Al₃Ru₂ in I4/mmm, germanium atom occupying a ruthenium lattice site / DFT-r2SCAN / magnetic moment of Ge 0 μB / relaxation volume 5.2 Å³ / shortest Ge-Al distance 2.67 Å / shortest Ge-Ru distance 2.75 Å